Computed values

With DFT-PBE, we obtain for Tl3AsSe3 (thallium arsenic selenide) (space group #160) (remark: doubtful) a directionally averaged hole effective mass (harmonic mean) of 0.485 m0.